First-principles data

Br3FeK in Pnma, No. 62 by r²SCAN+U → largest atomic moment 3.62 μB, magnetisation 0.00 T, lead of parallel spins over the best other order -1 meV per magnetic atom [experiment: ordered moment = 3.7 μB (for Fe, neutron diffraction)]
Tc3O8 in Cmmm by DFT (r2SCAN) (remark: the magnetic order is undecided) → largest atomic moment 0.45 μB, magnetisation 0.13 T, size of the spin polarisation at Fermi level 13 %, lead of parallel spins over the best other order 2 meV per magnetic atom